Simulation summary

Calculations on Ba2Ag4Zn3Ga intermetallic in P-4m2 with DFT-r2SCAN yield a Re(ε) at 633 nm of -14 and an imaginary dielectric function ε2(633 nm) of 18.
With DFT-r2SCAN, we obtain for Zr3Rh2In3 in P-62m a Re(ε) at 633 nm of -0.02 and an imaginary dielectric function ε2(633 nm) of 25.
Calculations on rhodium tin antimonide (RhSnSb) in P21/c with DFT-r2SCAN yield a Re(ε) at 633 nm of 17 and an imaginary dielectric function ε2(633 nm) of 18.
With r²SCAN+rVV10, we obtain for lanthanum yttrium phosphide (La5Y3P8) in R-3m a Re(ε) at 633 nm of 8.1 and an imaginary dielectric function ε2(633 nm) of 8.9.
With DFT-r2SCAN, we obtain for Mg3Rh2Pd intermetallic in P4/mmm a Re(ε) at 633 nm of -8.4 and an imaginary dielectric function ε2(633 nm) of 16.
Calculations on ScMgAg intermetallic in I4mm with DFT-r2SCAN yield a Re(ε) at 633 nm of -1.3 and an imaginary dielectric function ε2(633 nm) of 10.
With DFT-r2SCAN, we obtain for LaPt5 intermetallic in P6/mmm a Re(ε) at 633 nm of -6.1 and an imaginary dielectric function ε2(633 nm) of 26.
Calculations on ZrS (zirconium monosulfide) in P4/nmm with DFT-r2SCAN yield a Re(ε) at 633 nm of -6.2 and an imaginary dielectric function ε2(633 nm) of 13.
With DFT-r2SCAN, we obtain for Y2Pt2Ga3 intermetallic in C2/m a Re(ε) at 633 nm of -4.3 and an imaginary dielectric function ε2(633 nm) of 17.
With DFT-r2SCAN, we obtain for erbium molybdenum silicide (Er2Mo3Si4) in P21/c a Re(ε) at 633 nm of 6.9 and an imaginary dielectric function ε2(633 nm) of 19.
With DFT-r2SCAN, we obtain for Au8Ga2Sn intermetallic in C2/m a Re(ε) at 633 nm of -20 and an imaginary dielectric function ε2(633 nm) of 17.
Calculations on Rb2TlTeSe in P21/m with r²SCAN+rVV10 yield a Re(ε) at 633 nm of 5.2 and an imaginary dielectric function ε2(633 nm) of 1.4.